Simulation summary

MoO2(acac)2/O2 thermal ALD process for Mo on Mo(110), doses: 10 Pa for 2 s then 100 Pa for 10 s, with 5 s purges, acac: acetylacetonate by a mean-field microkinetic model on r²SCAN+rVV10//rev-vdW-DF2 (worse than guessing on published processes) (remark: this model missed its lab check; the model has no sink for the precursor's carbon, so any that stays limits growth; saturation is unsure, as dense layers rebuild the surface; no growth of Mo, with solid C favoured; that may be false, as this functional puts deposition too far uphill) → net Mo deposition per ALD cycle at 100 °C 0.00 atoms/nm², net Mo deposition per ALD cycle at 300 °C 0.00 atoms/nm²
thermal ALD of Mo3Si on Si-terminated Mo3Si(110) from MoO2Br2, then SiH2Cl2, doses: 10 Pa for 2 s then 100 Pa for 10 s, with 5 s purges by a mean-field microkinetic model on rev-vdW-DF2 (worse than guessing on published processes) (remark: this model missed its lab check; some by-products' volatility is assumed; saturation is unsure, as dense layers rebuild the surface; no growth of Mo3Si, with solid SiO2 favoured; that may be false, as this functional puts deposition too far uphill) → net Mo deposition per ALD cycle at 200 °C 0.00 atoms/nm², net Si deposition per ALD cycle at 200 °C 0.00 atoms/nm², net Mo deposition per ALD cycle at 300 °C 0.00 atoms/nm², net Si deposition per ALD cycle at 300 °C 0.00 atoms/nm², net Mo deposition per ALD cycle at 400 °C 0.00 atoms/nm², net Si deposition per ALD cycle at 400 °C 0.00 atoms/nm²
thermal ALD cycle MoO2Cl2 → purge → SiH4 → purge for MoSi2 on Si-terminated MoSi2(112) of the tetragonal phase, doses: 10 Pa for 2 s then 100 Pa for 10 s, with 5 s purges by a mean-field microkinetic model on optB88-vdW//rev-vdW-DF2 (worse than guessing on published processes) (remark: this model missed its lab check; some by-products' volatility is assumed; saturation is unsure, as dense layers rebuild the surface; no growth of MoSi2, with solid SiO2 favoured; that may be false, as this functional puts deposition too far uphill; not yet steady) → net Mo deposition per ALD cycle at 100 °C 0.00 atoms/nm², net Si deposition per ALD cycle at 100 °C 0.00 atoms/nm², net Mo deposition per ALD cycle at 200 °C 0.00 atoms/nm², net Si deposition per ALD cycle at 200 °C 0.066 atoms/nm²